Simulation summary

We ran r²SCAN+rVV10 on the band of the symmetric N-C stretch of CH3 bonded to N (mixed with the rock of CH3 bonded to N; one mode per cell) at the reacting site after the step O-H* + SiMe3(NMe2) → O-SiMe2(NMe2)* + CH4 on amorphous SiO2 with 4.1 OH/nm² (simulation cell of 1.5 nm²) (remark: such values missed their lab check in r2SCAN+rVV10; one small patch, and a learned potential made the glass; noisy force constants; the product may have lower forms) and found that its harmonic vibrational wavenumber ν̃ is 953 1/cm and its harmonic band position after H → D exchange is 828 1/cm. When the etch step *Hf + *OH + HBr(g) → *Hf-Br + H2O(g) (HBr turning OH into H2O; once the site has reacted with 1 HBr) on bare amorphous HfO2 (1.19 nm² cell) is calculated with r²SCAN+rVV10 (remark: one patch of a glass that a learned potential made), the length of the newly formed Hf-Br bond in the product is 2.62 Å. We ran LAK on r²SCAN geometries on an O atom (bonded to 3 In and 1 Ga; 3.05 Å from the defect) at an O vacancy (charge 0; the missing O was bonded to 1 In, 1 Ga and 2 Zn; nearest metals Zn at 1.7 Å, Ga at 1.8 Å, Zn at 2.3 Å, In at 2.4 Å and Zn at 2.9 Å) in amorphous InGaZnO4 cooled from the melt at 3 K/ps (remark: such values missed their lab check; a learned potential made the glass) and found that its ¹⁷O quadrupole coupling constant (C_Q) is -1.78 MHz. When one H2O molecule in amorphous SiBCN (hydrogen content 8 at.%, cell composition Si28B24N54C8H10) (at rest in the lowest-energy site of one cell, centered 1.89 Å from the nearest atom of the pristine glass, shortest contact O–B 1.59 Å) is calculated with r²SCAN+rVV10 (remark: the glass is a bond-switching model; for the intact gas, which may also react with the glass), the highest harmonic frequency of the guest (host atoms fixed) is 3100 1/cm, the ω_harm of the guest (2nd highest mode, fixed host) is 2850 1/cm, the 3rd highest harmonic frequency from the guest-only partial Hessian is 1610 1/cm, the ω_harm of the guest (4th highest mode, fixed host) is 1120 1/cm, the ω_harm of the guest (5th highest mode, fixed host) is 990 1/cm and the ω_harm of the guest (6th highest mode, fixed host) is 800 1/cm. We ran LAK on r²SCAN geometries on an In atom (bonded to 4 O at 2.02 to 2.09 Å) in non-crystalline In-Ga oxide of metal composition In:Ga = 1:1 (melt-quench model no. 1, without defects) (remark: such values missed their lab check, which had only other elements; a learned potential made the glass) and found that its quadrupole coupling constant C_Q of ¹¹⁵In is 253 MHz. When an O atom (bonded to 1 In, 2 Ga and 1 Zn; 2.56 Å from the defect) at interstitial H (charge +1; as a hydroxyl; nearest metals Ga at 2.3 Å, Ga at 2.3 Å, Zn at 2.4 Å, Zn at 2.5 Å and In at 2.6 Å) in amorphous indium gallium zinc oxide with an atomic ratio of In:Ga:Zn = 2:2:1 is calculated with HSE06 on r²SCAN geometries (remark: such values missed their lab check; a learned potential made the glass; includes a lasting rearrangement of the glass; the sign means little, as η is near 1), the ¹⁷O quadrupole coupling constant (C_Q) is -4.03 MHz. We ran rev-vdW-DF2 on CH3CHCH2 adsorbed on Al-terminated θ-CuAl2(001) and found that its change in zero-point vibrational energy (ZPVE) upon adsorption is 0.01 eV, its q_Bader(ads) is -1.36 e, its work function shift on adsorption at 1 adsorbate per 1.46 nm² is -0.01 eV and its upper end of the adsorbate's harmonic vibrational spectrum is 2976 1/cm. When AlN (wurtzite), Gd content 8.33% of cation sites ((0001) film, +2% epitaxial strain, one Al44Gd4N48 SQS supercell) is calculated with r²SCAN+rVV10, the calculated density is 3.834 g cm⁻³, the effective polar phonon frequency normal to the c axis is 601 1/cm and the effective polar phonon frequency (∥ c) is 542 1/cm.